Computed values

At the HSE03 level, YbGd$_{2}$In$_{3}$ (P$\bar{3}$m1) shows an electronic DOS in a window of about ±0.4 eV centered on the Fermi energy of 0.477 states/eV per atom, a spin polarization ratio near the Fermi energy of 2.21 % and a maximum spin magnetic moment on a single atom of 7.219 μB. At the DFT (LDA) level, Se substituting for S in Sc4S (R-3m) (1 in 7) shows an electronic DOS in a window of about ±0.4 eV centered on the Fermi energy of 1.415 states/eV per atom.